Simulation summary

r2SCAN+rVV10 run on unpassivated, adsorbate-free Si(001) surface, 2×1, reaction SbH3(g) → SbH2* + H* (dissociative adsorption) at the two atoms of one dimer (bare Si and bare Si), 2.36 nm² surface cell finished: zero-point correction to E_a from the adsorbed state = -0.06 eV, zero-point correction to E_TS, with the separated reactants as the zero of energy = 0.00 eV, change in the pre-reaction adsorption energy on including ZPE = 0.05 eV, zero-point vibrational energy (ZPVE) correction to the reaction energy of the product relative to the separated reactants = 0.08 eV
r2SCAN+rVV10 run on alpha-cristobalite SiO₂ (101) surface, single silanol coverage 4.9 /nm², reaction O-SiCl3* + H2O → O-SiCl2(OH)* + HCl (co-reactant's ligand exchange; following O-H* + SiCl4 → O-SiCl3* + HCl; the grafted Si is bonded to one O of the surface), 1.63 nm² surface cell finished: zero-point correction to E_a from the adsorbed state = -0.08 eV, zero-point correction to E_TS, with the separated reactants as the zero of energy = 0.03 eV, change in the pre-reaction adsorption energy on including ZPE = 0.11 eV, change in the reaction energy on including ZPE, for separated reactants going to separated products = -0.03 eV